Calculated properties

compound & symmetry & theory & hole effective mass at 7° from the b axis [m₀] & hole eff. mass (4° from [10−1]) [m₀] & hole eff. mass (26° from bc-plane normal) [m₀] \\
\hline
C$_5$H$_9$N$_3$S & No. 2 & r2SCAN+rVV10 & 2.6 & 25 & 33 \\